Calculated properties

Q: What does r²SCAN give for a Ge-for-Al substitution (GeAl) (4-fold site) in theta-Al2O3 [C2/m, No. 12] (8.33% Ge substitution)?
A: The calculated largest gap near EF is 2.602 eV and the calculated electronic gap between occupied and empty levels is 0.554 eV.
Experimentally, undoped Al2O3 (θ, C2/m) has a band gap of 7.4 eV.

Q: What does PBEsol+D3 give for orthorhombic InAlN2 [Pna21, No. 33]?
A: The calculated largest gap near EF is 1.729 eV and the calculated electronic gap between occupied and empty levels is 1.729 eV.
As measured, Al0.5In0.5N (alloy, wurtzite, P63mc) has an optical gap of 2.56 eV (film, sputtered on sapphire, degenerate n-type 10^20-10^21 cm-3, Burstein-Moss shifted).